{"formula": "monoclinic ordered SrMg1.2Hg0.8P2", "sg": "C2/m", "xc": "DFT (r2SCAN)", "r2SCAN electronic dielectric constant": 9.13}